{"formula": "beta-Ge₃N₄", "xc": "PET-OMat-S (machine-learned potential)", "average volume per atom [Å^3/atom]": 12.7}